We ran r²SCAN+D3(BJ) on Ca3Mg2Au3 (space group P-31m) and found that its electronic DOS in a window of about ±0.4 eV centered on the Fermi energy is 0.511 states/eV per atom.